First-principles data

- Si diffusion step via Si(0)–Si(2+)–O at the Si(001)–SiO2 interface with roughness (entry 30, with Si–Si distance 2.35 Å and Si–O–Si angle 144°): r²SCAN (CP2K, on a learned potential's structure) formation energy E_f relative to the atom in bulk crystalline Si 4.75 eV